Simulation summary

Ag2ZnGeTe4 [I-42m, #121], bromine dopant on a tellurium site, 1 in 16; PBEsol; substitution energy E_sub -0.36 eV
K2AgCoH6 [P-3m1, #164]; HLE17; calculated electronic band gap 2.81 eV
cubic dititanium carbide, neutral titanium-site vacancy, 24-atom cell; PBEsol; average DOS within approximately ±0.4 eV of the Fermi level 0.705 states/eV per atom
Zr2TiAl [Fm-3m], (110) surface, 4.8 Å film; r²SCAN+D3(BJ)-ATM; magnetic moment 0.99 Bohr magnetons per atom
Hf4ZnInC2 [P-6m2, #187]; PET-MAD-S 1.6 (machine-learned potential); average volume per atom 16.7 A^3/atom
Ge3Si2C [P3m1, #156], neutral carbon-site vacancy, 24-atom cell, from the pure elements; HSE06 (remark: doubtful: it includes the strain energy of another functional's geometry); ΔE_f -1.89 eV
Ta5Rh [P4/mmm, #123]; AM05; average DOS within approximately ±0.4 eV of the Fermi level 0.832 states/eV per atom
TaWCo3 [Cc, #9]; PBEsol; enthalpy of formation -0.10 eV per atom
(101) SrCo2Sb2 surface [I4/mmm, #139], 4.0 Å film; HISS; average DOS within approximately ±0.2 eV of the Fermi level 0.227 states/eV per atom; spin polarization near the Fermi level -0.70 %; maximum site-projected spin moment 1.950 μ_B
MgHgS2 [Pmc21], neutral Mg vacancy, 32-atom cell; r2SCAN; mean outward relaxation of the nearest neighbours around the defect -0.075 Å; maximum atomic displacement in the host lattice 0.122 Å
HfTi2Te6, vanadium dopant on a titanium site in a sheet, 1 in 8; r2SCAN; a-axis lattice constant 6.675 Å; thickness t measured between outermost atomic centres 3.503 Å; doped-site bond distance d_avg, averaged over the 6 nearest neighbours 2.811 Å; relative change in area per atom -1.120 %
ScIrGa [Pnma, #62], lead dopant on a gallium site, 1 in 8; LDA; average DOS within approximately ±0.4 eV of the Fermi level 0.536 states/eV per atom